Calculated properties

(100)-oriented monoclinic V5Mo7 surface (C2/m, No. 12), d_slab = 12.9 Å by HSE12s -> workfunction 4.6 eV
Ba3Sr, thin film exposing the (001) face, approximately 14 Å thick, {110} in cubic notation, with mercury replacing the outermost barium by r²SCAN -> workfunction 2.7 eV
(001)-oriented orthorhombic BaMg2Au surface (Cmcm, No. 63), d_slab = 12.6 Å by GGA-PBEsol -> workfunction 3.2 eV
Mg2Ir3Zn6, thin film exposing the (100) face, thickness ≈ 9 Å, indices referred to the ordered cell, Ca substituted for the outermost Mg by LDA -> workfunction 2.5 eV